First-principles data

Calculations on Hf₂TiPd₄P₄ (Pm, #6) with OFR2 (remark: doubtful: it includes the strain energy of another functional's geometry) yield an E_form of -0.93 eV atom⁻¹.

Calculations on Al₄B₂N₄AsP (Cm, #8) with PET-OMat-S (machine-learned potential) yield an E_form of -0.78 eV atom⁻¹.

With DFT (PBEsol), we obtain for BaNiSe₂O₈ (R3̄, #148) an E_form of -1.22 eV atom⁻¹.

Calculations on PtAgCu₂Al₆ (P3m1, #156) with r2SCAN+rVV10 yield an E_form of -0.35 eV atom⁻¹.

Calculations on TlCuTiS₃ (P2₁/m, #11) with hybrid DFT (HSE06) yield an E_form of -0.95 eV atom⁻¹.

Calculations on Ta₂MoRe (Fm3̄m, #225) with DFT (r2SCAN) yield an E_form of -0.38 eV atom⁻¹.

Calculations on Nb₄CdGaC₂ (P6̄m2, #187) with DFT (r2SCAN) yield an E_form of -0.54 eV atom⁻¹.

With hybrid DFT (HSE06), we obtain for SrPd2ZnAl (I-4m2) an E_form of -0.71 eV atom⁻¹.

Calculations on WTiS₄ (Cm, #8) with HSE06+D3(BJ) (remark: doubtful: it includes the strain energy of another functional's geometry) yield an E_form of -1.10 eV atom⁻¹.

Calculations on V6GaPt (Pm-3) with MACE-MPA-0 (machine-learned potential) yield an E_form of -0.32 eV atom⁻¹.

With DFT (r2SCAN), we obtain for Ta2PdSi2 (P4/mbm) an E_form of -0.48 eV atom⁻¹.

Calculations on MnAu2In (Pmmm) with TM (remark: doubtful: it includes the strain energy of another functional's geometry) yield an E_form of -0.10 eV atom⁻¹.

With DFT (PBEsol), we obtain for Au5Si3 (P4/mmm) an E_form of 0.11 eV atom⁻¹.

Calculations on Mn3FeZn12 (Im-3m) with MACE-MPA-0 (machine-learned potential) yield an E_form of -0.03 eV atom⁻¹.

With DFT (r2SCAN), we obtain for Ti₂TaOs (P4/mmm, #123) an E_form of -0.39 eV atom⁻¹.

With DFT (PBEsol), we obtain for Cd₃Mg₃Se₂Te₄ (Cm, #8) an E_form of -0.67 eV atom⁻¹.